* monoclinic ordered RhAs0.5Sb0.5 (001) surface in P2_1/c, 11.5 Å film: GGA-PBEsol electronic DOS in a window of about ±0.2 eV centered on the Fermi energy 0.632 states/eV per atom